compound  symmetry  case  method  remark  result
diffusive transport of magnesium along the Σ5[001](310) symmetric tilt GB in molybdenum (bcc)  -  -  DFT-PBEsol  the same calculation in r2SCAN missed its lab check  segregation energy relative to the most stable site in bulk Mo (negative = favourable) -0.19 eV
alpha-quartz GeO2  P3121  Hf on Ge's site next to a vacancy of O, charge +2, atom: O with 3 Ge at 1.87 to 1.93 Å, 1.9 Å from the defect  PBEsol ΔSCF on r2SCAN geometries  such values missed their lab check  E_B(O 1s) − E_B(O 1s, perfect crystal) 2.30 eV
AlIr  Pm-3m  Ag diffusion via vacancies, on Ir's site, paired with a vacancy of Ir  DFT-r2SCAN  not checked against measurements; the ideal crystal is unstable in this method  impurity–vacancy binding energy (positive if attractive) -0.12 eV
non-crystalline Ga-Zn oxide of metal composition Ga:Zn = 5:1  -  O atom (bonded to 3 Ga at 1.87 to 1.92 Å), defect-free, quenched sample 8  r2SCAN with semicore states  such values missed their lab check; a learned potential made the glass  ¹⁷O NMR quadrupolar coupling parameter C_Q 6.10 MHz
O3 coadsorbed with EtCp on Rh(211) (EtCp preadsorbed at 1.7 nm⁻²)  -  1.78 nm² cell  r2SCAN+rVV10//rev-vdW-DF2  the same calculation in rev-vdW-DF2 missed its lab check on clean surfaces; the energy of spin polarization is rev-vdW-DF2's; includes a transfer of charge that depends on the cell, and is probably overstated; an adsorbed state may be short-lived; only a state on top of the layer, and a chemisorbed one may have been missed; it may split as it lands; the slab's lower magnetic state isn't used  adsorption energy E_ads (negative = bound) -0.85 eV
oxygen-vacancy–fluorine complex near the interface of o-HfO2(100) grown on a-SiO2  -  0.7 Å into the orthorhombic HfO2 from interface 1  DFT-HSE06  one site in one model; not checked against measurements  binding energy of F relative to a free F atom (positive if bound), charge state +1 before and after binding 6.93 eV; binding energy of F relative to a free F atom (positive if bound), charge state 0 before and after binding 6.06 eV; binding energy (positive if bound) relative to a free F atom (Fermi level at the CBM of orthorhombic HfO2) 6.36 eV
HfO2(001) thin-film capacitor (monoclinic P21/c phase, Ru(0001) electrodes, short-circuited)  -  8 cation planes thick, clamped to the polar phase's lattice, twofold axis a along the polar phase's long axis, hcp Ru strained to fit the film, abrupt single-domain model  LDA on r2SCAN+rVV10 geometries  not checked against measurements; the electrode is strained by up to 6.4%  energy relative to the same capacitor with the film in the polar phase -29 meV per formula unit; interface-and-field contribution to the energy relative to the polar capacitor 0.16 J/m^2
monoclinic (P21/c) HfO2 with Y on 12.5% of the cation sites and compensating vacancies on 3.12% of the O sites, with the dopants filling adjacent cation planes in turn, normal to the polar phase's b axis  -  stress-free, Hf28Y4O62 cell  DFT-HSE06  -  mean static dielectric constant at fixed strain 16.8; smallest principal value of ε_r^S (static) 14.7; intermediate principal static dielectric constant at constant strain 17.6; largest principal low-frequency dielectric constant, clamped (fixed strain) 18.0
amorphous In-Ga-Zn oxide (In:Ga:Zn = 5:1:3)  -  O atom (neighbours Ga at 1.81 Å (which has 4 O), In at 2.10 Å (6 O), In at 2.27 Å (5 O); 3.37 Å from the defect) at an O vacancy (charge 0; the missing O was bonded to 4 In; nearest metals In at 1.8 Å, In at 1.9 Å, In at 1.9 Å, In at 3.6 Å and In at 3.7 Å), 1 eV broadening, energy scale calibrated to ZnO's measured peak  r2SCAN with half a core hole  such values missed their lab check; a learned potential made the glass  leading-edge position of the O K-edge XAS at σ_abs = 0.25 Mb 531.56 eV; centroid energy of the O K-edge absorption spectrum between 528 and 548 eV 538.69 eV; O K-edge XAS peak position (1st of 3 peaks) 533.9 eV; O K-edge XAS peak position (peak 2 of 3) 537.8 eV; O K-edge XAS peak energy E_peak (3rd of 3) 547.1 eV
non-crystalline In-Ga oxide of metal composition In:Ga = 3:1  -  O atom (bonded to 4 In; 3.59 Å from the defect) at an O vacancy holding two H (charge +2; as one H on metal and a hydroxyl; the missing O was bonded to 3 In and 1 Ga; nearest metals Ga at 2.0 Å, In at 2.1 Å, In at 2.2 Å, In at 2.4 Å and In at 3.6 Å)  HSE06 on r2SCAN geometries  such values missed their lab check; a learned potential made the glass; the sign means little, as η is near 1  ¹⁷O NMR quadrupolar coupling parameter C_Q 2.71 MHz
ordered Hf0.5Zr0.5O2  Pc  Y at the Zr position (Y_Zr), polar orthorhombic phase, Hf and Zr in alternate (001) planes, charge 0, spin 1/2, about C1 symmetry  r2SCAN on HSE06 geometries  a lower, rearranged state exists  spin population summed over all Hf atoms -0.03 electrons; spin population summed over all O atoms 1.04 electrons; spin population summed over all Y atoms 0.00 electrons; spin population summed over all Zr atoms -0.01 electrons
rock salt AlN with Zn on 12.5% of the cation sites and W on 4.17% of the cation sites  -  stress-free, one quasi-random Al40Zn6W2N48 cell  DFT-r2SCAN  not checked against measurements  lattice parameter a 4.098 Å
third intermediate in the aqueous cleavage of the Si-H bond of SiH(NH2)2-H (a cluster model of hydrogen-rich nitride or polysilazane) by HF2⁻  -  3 further explicit waters, etchant at 1 mol/L, associative path; at this point: with the bond broken and a new group on the center  B3LYP-D4/C-PCM  -  Si–H distance to the leaving group 3.866 Å
interstitial H atom near the interface of Al2O3 with Al0.25Ga0.75N(0001)  -  2.1 Å into the amorphous Al2O3 from interface 2, the N face, (000-1), of Al0.25Ga0.75N against Al2O3, bonded to 1 O at charge +1, bonded to 2 Al at charge -1  DFT-HSE06  one site in one model; its depth differs with its charge; this method missed its lab check  ε(+1/-1) − E_VBM, Al0.25Ga0.75N 2.84 eV; depth of the (+1/-1) level below the Al0.25Ga0.75N conduction band minimum 0.87 eV; Fermi level above the amorphous Al2O3 VBM at which charge states +1 and -1 have equal formation energy 3.70 eV; E_C − E_t (+1/-1, a-Al2O3) 1.74 eV
the first transition state in the aqueous cleavage of the Al-Sb bond of AlCl2(H2O)-SbH2 (a cluster model of AlSb) by HBr  -  3 further explicit waters, etchant at 1 mol/L, its parts already together, direct path with no adduct; at this point: H transfer  ωB97M-V/SMD//B3LYP-D4  -  WBI(Al–Sb_leaving) 0.78; IAO partial charge of the central Al 0.99 e; charge of the departing Sb atom in the intrinsic atomic orbital basis 0.31 e
amorphous InGaZnO4 quenched at 3 K/ps  -  Ga atom (bonded to 4 O at 1.82 to 1.86 Å) (the 2nd highest in coupling of 3 such), defect-free, quenched sample 6  LAK on r2SCAN geometries  such values missed their lab check; a learned potential made the glass; the sign means little, as η is near 1  ⁷¹Ga quadrupolar coupling constant C_Q -8.2 MHz
first transition state in the aqueous cleavage of the B-N bond of B(NH2)2-NHB(NH2)2 (a cluster model of boron nitride) by HF2⁻  -  3 further explicit waters, etchant at 1 mol/L, associative path; at this point: B-F forms  B3LYP-D4/C-PCM  -  B–N distance to the leaving group 1.438 Å; magnitude of the imaginary frequency ν‡ 217 cm^-1; forming B–F bond distance 2.065 Å; angle between the incoming and leaving groups at the reaction center 103 degrees
monoclinic ZrO2  P21/c  Sr on Zr's site next to a vacancy of O, charge +1, spin 1/2, on the O site with 3 Zr at a mean 2.09 Å, about C1 symmetry, nucleus: Zr with 7 O at 2.03 to 2.26 Å, 2.17 Å from the atom with the most spin  r2SCAN on HSE06 geometries  this charge is never the stable one  ⁹¹Zr quadrupole coupling constant C_Q 14.5 MHz; net unpaired spin inside the atomic Voronoi polyhedron -0.007 electrons
non-crystalline In-Ga oxide of metal composition In:Ga = 1:1  -  O atom (of a hydroxyl; neighbours Ga at 1.83 Å (which has 4 O), In at 2.16 Å (6 O), In at 2.26 Å (7 O); H at 1.110 Å; 1.11 Å from the defect) at interstitial H (charge +1; as a hydroxyl; nearest metals Ga at 2.4 Å, Ga at 2.5 Å, In at 2.6 Å, In at 2.6 Å and In at 2.7 Å), 1 eV broadening, energy scale calibrated to ZnO's measured peak  r2SCAN with half a core hole  not checked against measurements; a learned potential made the glass  O K-edge XAS peak cross-section (1st of 3 peaks) 0.96 Mb; O K-edge XAS peak cross-section (peak 2 of 3) 0.74 Mb; photoabsorption cross-section σ at the 3rd of 3 O K-edge peaks 1.39 Mb
2H-MoS2:Sn (P63/mmc, [Sn] = 7.7×10²⁰ cm⁻³, 4.17% of Mo sites)  -  bulk layered crystal, periodic array of neutral dopants, at the undoped r2SCAN+rVV10 lattice, site symmetry mm2, no spin-orbit coupling  HSE06 on r2SCAN+rVV10 geometries  not checked against measurements; another form is close in energy, and other methods may prefer it  change in energy on doping of the lowest component of the split majority-spin conduction band edge -0.446 eV; share of spectral weight held by the lowest level resulting from the splitting of the majority-spin CBM 9 %; 2nd-lowest majority-spin CBM sublevel shift (doped minus undoped) -0.174 eV; second-lowest split CB-edge level spectral weight, majority spin 11 %; doping-induced energy shift of the 3rd-lowest sublevel of the split conduction band edge, majority spin -0.132 eV; spectral weight of the third-lowest level into which the conduction band edge splits, majority spin 12 %
aqueous-phase scission of the silicon–germanium bond in SiF3-Ge(GeH3)3 (a molecular model for SiGe) by the OH⁻ ion  -  3 further explicit waters, etchant at 1 mol/L, associative path  ωB97M-V/C-PCM//B3LYP-D4  this method missed its lab check; no saddle was found, so a constrained structure stands in for it  ΔG_TS1 referenced to the separate reactants (Si–O bond making and H transfer, T = 25 °C) 45.7 kJ mol⁻¹
WC  P-6m2  Cl in an interstitial position (Cl_i), Cl takes a site of C and pushes that atom out, under 1 bar each of HCl and H2, if no compound forms  RPBE on rescaled r2SCAN geometries  not checked against measurements; the small cell strains the interstitial, raising its energy  common logarithm of the equilibrium Cl-to-host atom ratio in solid solution at 100 °C -136.2; common logarithm of the equilibrium Cl-to-host atom ratio in solid solution at 400 °C -77.7; common logarithm of the equilibrium Cl-to-host atom ratio in solid solution at 800 °C -50.5
titanium adatom on platinum (100)  -  -  RPBE  the same calculation in r2SCAN+rVV10 missed its lab check on barriers; the adatom is metastable, as it's lower once it enters or rearranges the surface  E_a for hopping along the fast-diffusion direction 1.314 eV; energy barrier for the exchange mechanism with a surface atom 0.382 eV
zinc-blende GaP  -  missing P atom (v_P), charge +3, atom: Ga with 3 P at 2.29 Å, 2.9 Å from the defect  r2SCAN ΔSCF  such values missed their lab check, which had only other elements; one k-point can split like atoms by about 0.3 eV  Ga 2p BE shift due to initial-state effects, relative to the perfect lattice 1.46 eV